YTiAl4 [F-43m] / r2SCAN / reflectance (450 nm) 57 % / reflectance (550 nm) 59 % / reflectance (633 nm) 58 % / reflectance (650 nm) 59 %